Simulation summary

r²SCAN+rVV10 gives the reaction N-H* + MoO2Cl2 → N-MoOCl2(OH)* on TiN(111) fully covered by NH groups sitting where the next N atoms would be (supercell area of 0.93 nm²) (remark: this method missed its lab check on barriers) an ETS relative to the separated reactants of -0.48 eV.
a collision-limit estimate on ωB97M(2)//PBE0-D3(BJ) gives the gas-phase reaction AuCl(PEt3) → AuCl + PEt3 (remark: not checked against measurements) an upper-limit estimate of log10(k∞ / s⁻¹) at T = 200 °C of -15.8, an upper-limit estimate of log10(k∞ / s⁻¹) at T = 300 °C of -9.8 and an upper-limit estimate of log10(k∞ / s⁻¹) at T = 400 °C of -5.6.
RPBE on rescaled PBEsol geometries predicts that the open step along [11-2] on the (111) surface of NiSi2 (cubic fluorite, unreconstructed, terrace termination: full Si-Ni-Si layer, step height: one layer, vicinal plane: (132), terrace width: 7.6 Å, edge: second lowest in PBEsol energy at midpoint μ, least coordinated edge atom: Si (CN 5), Si excess over bulk and terraces: 1 per period) (remark: the same calculation in r2SCAN+rVV10 missed its lab check) has a step energy per repeat unit at the midpoint of the pure-element chemical potential limits of 1095 meV, a ledge energy per unit length at the centre of the chemical potential window set by the pure elements of 163.2 meV/Å, a step formation energy per period in the Ni-rich limit (μ_Ni of pure Ni) of 1329 meV and a step formation energy per period in the Si-rich limit (μ_Si of pure Si) of 861 meV.
DFT (r2SCAN) predicts that an In atom (with a share of the trapped electrons; neighbours O at 2.17, 2.20, 2.34 and 2.45 Å; nearest metal Zn at 2.68 Å; 2.53 Å from the defect) at interstitial H (charge -1; as a hydroxyl; nearest metals Zn at 2.5 Å, Zn at 2.5 Å, In at 2.5 Å, Zn at 2.6 Å and Zn at 2.8 Å) in amorphous In-Zn mixed oxide with a molar In-to-Zn ratio of 1:2 (remark: a learned potential made the glass; metals trap two of the electrons, and in HSE06 such forms are almost never as stable as charge +1) has a gain ΔNs in sphere-integrated s-state occupation, referenced to the same atom in the defect-free system of 0.15.